DFT results

Calculations on BiLaNa2Te2S2 (#10) with WC (remark: doubtful: it includes the strain energy of another functional's geometry) yield an energy of mixing ΔE_mix (reference states: Na2LaBiTe4 and Na2LaBiS4, both in space group P2/m) of 29.44 meV/atom.

Calculations on BiLaNa2Te3S (#6) with LDA yield an energy of mixing ΔE_mix (reference states: Na2LaBiTe4 and Na2LaBiS4, both in space group P2/m) of 4.423 meV/atom.